{"compound": "Sn5Hf3S12", "space_group": "P-1", "method": "r2SCAN+rVV10", "formation enthalpy [eV atom⁻¹]": -1.00}
{"compound": "MoRuB", "space_group": "Pmma", "method": "r²SCAN", "formation enthalpy [eV atom⁻¹]": -0.29}
{"compound": "KInAs4", "space_group": "Pnma", "method": "r²SCAN", "formation enthalpy [eV atom⁻¹]": -0.35}
{"compound": "PdSr3", "space_group": "Pnma", "method": "r²SCAN", "formation enthalpy [eV atom⁻¹]": -0.35}
{"compound": "TaLu2Ca2N5", "space_group": "C2", "method": "r²SCAN", "formation enthalpy [eV atom⁻¹]": -1.67}
{"compound": "Ba6SrZr(BO3)6", "space_group": "R-3", "method": "r²SCAN", "formation enthalpy [eV atom⁻¹]": -3.10}
{"compound": "MgAu4Zn3", "space_group": "R-3m", "method": "r²SCAN", "formation enthalpy [eV atom⁻¹]": -0.32}
{"compound": "Ag3LiSi2O6", "space_group": "P21", "method": "r2SCAN+rVV10", "formation enthalpy [eV atom⁻¹]": -1.83}
{"compound": "Co2MgP2", "space_group": "I4/mmm", "method": "r²SCAN", "formation enthalpy [eV atom⁻¹]": -0.58}
{"compound": "CH", "space_group": "Pnma", "method": "r2SCAN+rVV10", "formation enthalpy [eV atom⁻¹]": 0.02}
{"compound": "Sn2ZnCdGeTe5", "space_group": "R3m", "method": "r2SCANh", "formation enthalpy [eV atom⁻¹]": -0.32}
{"compound": "W6BeO12", "space_group": "R3", "method": "PBEsol", "formation enthalpy [eV atom⁻¹]": -2.03}